When cubic MgLi [Pm-3m, No. 221] (on the lattice of MgAg) is calculated with DFT (LDA), the density of states within about 0.2 eV of the Fermi level is 0.383 states/eV per atom and the mean Fermi velocity is 9.292 10⁵ m/s.
When trigonal TaMoSe$_{3}$Te [P3m1, No. 156] (-1% uniaxial strain along [1-100]) is calculated with rev-vdW-DF2, the density of states within about 0.2 eV of the Fermi level is 0.618 states/eV per atom, the energy relative to the unstrained cell is 0.978 meV/atom and the uniaxial stress, positive in tension is -1.159 GPa.
We ran DFT (PBEsol) on rhombohedral Ti$_{4}$NbC$_{2}$N$_{3}$ [R3m, No. 160] and found that its density of states within about 0.2 eV of the Fermi level is 0.377 states/eV per atom.
When tetragonal TiTaCo$_{6}$ [P4/mmm, No. 123] is calculated with DFT (LDA), the density of states within about 0.2 eV of the Fermi level is 1.098 states/eV per atom, the shear modulus (Hill average) is 140.0 GPa, the Young's modulus (Hill average) is 359.2 GPa, the elastic constant C11 is 397.7 GPa, the elastic constant C12 is 216.8 GPa and the elastic constant C13 is 214.8 GPa.
When Hf2NbN3 [I4/mmm] (+2.4% uniaxial strain along [001]) is calculated with WC, the density of states within about 0.2 eV of the Fermi level is 0.302 states/eV per atom.
When tetragonal AuBiO$_{2}$ [P4mm, No. 99] (on the lattice of AgBiO2) is calculated with PBE+D4 (remark: doubtful), the density of states within about 0.2 eV of the Fermi level is 0.205 states/eV per atom.
When tetragonal NiRu [P4/mmm, No. 123] is calculated with DFT (PBE), the density of states within about 0.2 eV of the Fermi level is 1.434 states/eV per atom, the shear modulus (Hill average) is 118.3 GPa, the Young's modulus (Hill average) is 307.7 GPa, the elastic constant C11 is 407.0 GPa, the elastic constant C12 is 183.7 GPa and the elastic constant C13 is 204.3 GPa.
We ran rSCAN on SrLa2FeO6 [R-3] and found that its density of states within about 0.2 eV of the Fermi level is 0.426 states/eV per atom, its spin polarisation near the Fermi level is 99.90 % and its largest spin moment on one atom is 3.403 μB.